Computed values

Formula & Space group & System & Functional & Remark & Result \\
\hline
gas-phase dissociative ionization e⁻ + Hf(OMe)4(OMe2) → Hf(OMe)3(OMe2)⁺ + OCH3 + 2 e⁻ & - & - & r2SCAN-D4//ωB97X-D3(BJ) & not checked against measurements & thermodynamic threshold energy at 0 K 9.01 eV \\
bare GaAs(110) surface & - & reaction H2Se(g) → SeH* + H* (dissociative adsorption; SeH goes to the Ga atom and H to the As atom) at two bonded surface atoms (bare Ga and bare As), 1.35 nm² cell & r2SCAN+rVV10 & - & zero-point vibrational contribution to the activation energy out of the adsorbed precursor state -0.07 eV; zero-point vibrational energy (ZPVE) correction to the TS energy, relative to the separated reactants -0.02 eV; ZPE(adsorbed state before reaction) − ZPE(separated reactants) 0.05 eV; ΔZPE of reaction (separated reactants → product) 0.06 eV \\
fluorinated (010)-oriented beta-phase Ga$_{2}$O$_{3}$, fluorine areal density 11.6×10¹⁴ cm⁻² & - & ligand transfer F* + TiBr4 → Br* + TiFBr3, which hands Br to a top Ga atom (originally bonded to 3 F and 2 O), 1.37 nm² cell & r2SCAN+rVV10 & this method missed its lab check on barriers; a higher saddle may lie on the way; a more strongly bound state lies off this path; the surface is metastable, as it has a lower form & overall energy barrier, desorption included (largest energy rise from any state to any later state) 0.80 eV \\
hexagonal Hf & P6$_{3}$/mmc & in tension along [10-10], other stresses relaxed & RPBE & past the first instability in r2SCAN & true stress σ at a tensile strain of 22.5% 11.9 GPa; true stress σ at a tensile strain of 25% 11.6 GPa \\
amorphous In-Ga oxide (In:Ga = 3:1) & - & In atom (bonded to 7 O; to 6 O without the defect; 3.82 Å from the defect) at an O vacancy holding two H (charge 0; as two H on metals; the missing O was bonded to 2 In and 2 Ga; nearest metals Ga at 1.8 Å, In at 2.3 Å, Ga at 2.5 Å, In at 2.6 Å and Ga at 3.5 Å) & LAK on r2SCAN geometries & such values missed their lab check, which had only other elements; a learned potential made the glass & ¹¹⁵In quadrupolar coupling constant C_Q -219 MHz \\
hexagonal Ti$_{2}$AlN & P6$_{3}$/mmc & decohesion between adjacent (10$\bar{1}$0) planes, MAX-phase structure, a corrugated cut whose sides interlock by 0.86 Å, with Al outermost on both sides & r²SCAN & this cut was chosen for its relaxed work, and a flat one may break fewer bonds & rigid decohesion energy at an opening of 1.05 Å 2.500 J m-2; rigid decohesion energy at an opening of 1.4 Å 3.025 J m-2; rigid decohesion energy at an opening of 1.9 Å 3.424 J m-2; rigid decohesion energy at an opening of 2.6 Å 3.711 J m-2; rigid decohesion energy at an opening of 3.6 Å 3.915 J m-2; unrelaxed cleavage energy at full separation 4.043 J m-2 \\
amorphous HfO2 with 6.7 OH per nm², then modified (OH replaced by Br: 0.8 per nm²) & - & recoil ejection of HfBr from the surface, kick along the outward normal to the group HfBr as a whole, which has 6 Hf-O bonds to the surface and whose Hf lies 2.37 Å below the highest atom, 1.19 nm² cell at 0 K & PBEsol on r2SCAN geometries & not checked against measurements; a learned potential made the glass & energy to remove a neutral HfBr fragment to infinity without any relaxation 20.78 eV \\
reaction Ru(chd)(CO)3* → Ru(cyclo[CH2CHCHCHCHCH])(CO)3* + H* on Al-terminated RuAl(100) precovered with 1.2 chd per nm² & - & 1.61 nm² cell, chd: 1,3-cyclohexadiene & r2SCAN+rVV10//rev-vdW-DF2 & the same calculation in rev-vdW-DF2 missed its lab check on clean surfaces' barriers; it binds differently on the clean surface & TS energy shift, covered minus clean surface, gas-referenced 0.56 eV \\
one Hf atom on free-standing monolayer h-BN with a four-atom hole (one N and its three neighbours) whose 6 rim atoms are replaced by O & - & - & HSE06+rVV10 on r2SCAN+rVV10 geometries & not checked against measurements; assumes that the spin changes freely & through-plane migration barrier across the sheet from the landing site 0.48 eV \\
diffusion of subsurface S toward the Si-terminated NiSi$_{2}$(111) surface & - & 2.0 S atoms/nm², from its most stable site 2.58 to 5.16 Å deep to that up to 2.58 Å deep & BEEF-vdW on rescaled rev-vdW-DF2 geometries & not checked against measurements; a whole plane shifted sideways, so it may depend on the slab's size; not the effective barrier, as the route passes a lower minimum that would trap the atom & transition-state energy relative to the initial state, excluding zero-point energy 0.43 eV \\
Na interstitial near the SiO$_{2}$/Si$_{3}$N$_{4}$ interface & - & 1.6 Å into the amorphous SiO2 from interface 2, bonded to 3 O at charge +1, Fermi level at the VBM of amorphous Si3N4, against bcc Na & HSE & one site in one model; a hybrid's energy for a metal is a doubtful reference; not checked against measurements & formation energy, charge state +1 -3.27 eV \\
reaction Ta(N(CH3)2)5(NH2)* → Ta(HN(CH3)2)(N(CH3)2)4(NH)* on N-terminated ε-TaN(10-11) & - & - & r2SCAN+rVV10//rev-vdW-DF2 & this method puts whole depositions too far uphill & reaction energy E$_{rxn}$, non-interacting separate adsorbates -0.04 eV \\